{"formula": "Cs2MgSiS4", "sg": "Fddd", "xc": "hybrid DFT (HSE06)", "net magnetization [μB/atom]": 0.0}
{"formula": "ordered WTe0.5S1.5(10-13) slab", "sg": "P3m1", "xc": "DFT (r2SCAN)", "remark": "may be polar", "specific surface energy [J/m²]": 0.8}